Computed values

ITO glass (In:Sn = 78:22) / r2SCAN (remark: a learned potential made the glass) / static dielectric constant 15.6
amorphous Hf38Te62 oxide / r2SCAN (remark: a learned potential made the glass) / static dielectric constant 17.2
Al-Hf-O glass (cation ratio Al:Hf = 55:45) / r²SCAN with HSE06's shift (remark: a learned potential made the glass) / calculated Tauc gap 5.80 eV / refractive index at 633 nm 1.888
amorphous Hf45Y31Zr24 oxide / r²SCAN+rVV10 (remark: a learned potential made the glass) / density 7.241 g/cm³ / Young's modulus 132 GPa / mean coordination of the cations 6.41 / mean bond length 2.174 Å / formation energy -3.76 eV/atom
amorphous Si76Ge17Zn7 oxide / r²SCAN+rVV10 (remark: a learned potential made the glass) / density 2.627 g/cm³ / Young's modulus 64.0 GPa / mean coordination of the cations 3.98 / mean bond length 1.660 Å / formation energy -2.67 eV/atom
arsenic-selenium-sulfur glass (45 at.% As, 35 at.% Se and 20 at.% S) / r²SCAN with HSE06's shift (remark: a learned potential made the glass) / refractive index at 1550 nm 2.760
arsenic-tellurium-selenium glass (50 at.% As, 26 at.% Te and 24 at.% Se) / r2SCAN (remark: a learned potential made the glass) / static dielectric constant 18.3
Si0.484C0.253N0.263:H glass (5 at.% H, mass density 2.540 g cm⁻³) / r²SCAN with HSE06's shift (remark: a learned potential made the glass; this method failed a lab check: refractive index) / refractive index at 633 nm 2.415